First-principles data

Formula, Space group, System, Method, Remark, Enthalpy of formation [eV/atom]
LaCoPt, Imma, -, PET-OMat-S (machine-learned potential), -, -0.6
In2SeS, P2/m, superlattice with 1/1 periodicity, HSE06 hybrid DFT, doubtful: it includes the strain energy of another functional's geometry, -0.6
BaCa2Zn2Cd2, R-3m, -, rev-vdW-DF2, doubtful: it includes the strain energy of another functional's geometry, -0.2
In4Bi, P-3m1, -, DFT (PBEsol), -, 0.0
full-Heusler VRu2Si, -, -, TM, not the ground state; doubtful: it includes the strain energy of another functional's geometry, -0.7
BaSrCd2Sb4, P4mm, superlattice with 1/1 periodicity, PET-OMAD-S (machine-learned potential), -, -0.6
Ca4Cu3Ag3Ga2, R-3m, 2 + 2 superlattice, r2SCAN meta-GGA, -, -0.3
lanthanum sulfide chloride, P4/nmm, -, HSE06 hybrid DFT, doubtful: it includes the strain energy of another functional's geometry, -2.4
Ti4WRu3, P4/mmm, -, DFT-LDA, doubtful: it includes the strain energy of another functional's geometry, -0.6
Mo3WTe2S2Se4, Pm, superlattice with 2/2 periodicity, rev-vdW-DF2, -, -0.6
LiNbO3-type zinc metagermanate, -, -, LAK, -, -1.8
BaSbO3, C2/m, -, DFT (PBEsol), -, -2.2